In2LuAlSe5S in P1
functional: HSE06 hybrid DFT
remark: doubtful: it includes the strain energy of another functional's geometry
energy of mixing from In2LuAlS6 and In2LuAlSe6 in the R3 structure: -0.279 meV/atom